At the transition-state theory on rev-vdW-DF2//r2SCAN+rVV10 level, tris(dimethylamino)silane adsorbed on a full inhibitor layer of aniline (bound by aniline → C6H6N* + ½ H2; 2.0 per nm²), less one molecule per cell, on clean W(110) (supercell area of 1.48 nm²) (remark: not checked against measurements; with estimated vibrations) shows an Arrhenius activation energy Ea,des for desorption of the intact molecule, T = 250 °C of 1.37 eV, a log10 of the rate coefficient for molecular desorption in s⁻¹ at 150 °C of 4.8, a log10 of the rate coefficient for molecular desorption in s⁻¹ at 250 °C of 7.9 and a log10 of the rate coefficient for molecular desorption in s⁻¹ at 350 °C of 10.0.